Calculated properties

MACE-MPA-0 (machine-learned potential) gives Ta2Nb3Te4 (Cm) (remark: doubtful: the cell and its end members may not have kept one structure) an energy of mixing from Nb5Te4 and Ta5Te4 in the I4/m structure of 10.99 meV/atom.
HSE12s gives monoclinic Nb2Ta3Te4 (No. 8) (remark: doubtful: the cell and its end members may not have kept one structure) an energy of mixing from Nb5Te4 and Ta5Te4 in the I4/m structure of 14.53 meV/atom.